Calculated properties

At the r2SCAN on HSE06 geometries level, the Fᵢ-Nb(Hf) associate in monoclinic HfO₂ (P2₁/c, monoclinic) (charge -1, spin 1/2, about C1 symmetry, nucleus: Nb with 7 O at 2.02 to 2.35 Å and 1 F at 2.50 Å, part of the defect and with the most spin) (remark: transition-metal guests' couplings missed their lab check; much of the isotropic part may be the PAW potential's error; the PAW potential put a test molecule's isotropic part far off; the orbital term is left out, and may be large; in a test radical the isotropic part was over 25% off the all-electron value) shows an isotropic ⁹³Nb hyperfine coupling a of -308 MHz. At the hybrid DFT (HSE06) level, the Nb(Sn)-Ga(Sn) associate in rutile SnO₂ (P4₂/mnm, tetragonal) (charge +1, spin 1/2, about Cs symmetry, nucleus: Nb with 6 O at 1.86 to 2.09 Å, part of the defect, 4.81 Å from the atom with the most spin) (remark: transition-metal guests' couplings missed their lab check) shows an isotropic ⁹³Nb hyperfine coupling a of 0.04 MHz and an axial ⁹³Nb hyperfine coupling b (A∥ = a + 2b) of 0.16 MHz.